First-principles data

dried amorphous SiO2, with strained, exposed Si and 1.4 free OH per nm², reaction O-H* + Si2Cl6 → O-Si(SiCl3)Cl2* + HCl (first ligand exchange; SiCl3 = trichlorosilyl), calculated in a cell of 1.45 square nanometers; transition-state theory on HSE06-D3(BJ)//r2SCAN+rVV10 (remark: r2SCAN+rVV10 missed its lab check on barriers; may bind too strongly, as part of the slab is held; one patch of a glass that a learned potential made); log10 of the rate constant of crossing the barrier in s⁻¹ (from the adsorbed state, 100 °C): -1.4; log10 of the rate constant of crossing the barrier in s⁻¹ (from the adsorbed state, 200 °C): 1.3; log10 of the rate constant of crossing the barrier in s⁻¹ (from the adsorbed state, 300 °C): 3.0; log10 of the rate constant of crossing the barrier in s⁻¹ (from the adsorbed state, 400 °C): 4.2
monoclinic HfO2 (P2_1/c), Ca_Hf-Li_i complex, charge 0, spin 1/2, about C1 symmetry, nucleus: Ca with 7 O at 2.21 to 2.41 Å and 1 Li at 2.34 Å, part of the defect, 2.36 Å from the atom with the most spin; r2SCAN on HSE06 geometries (remark: this charge is never the stable one); quadrupole coupling eQVzz/h of ⁴³Ca: -2.31 MHz; net spin on the atom (in its Voronoi cell): 0.008 electrons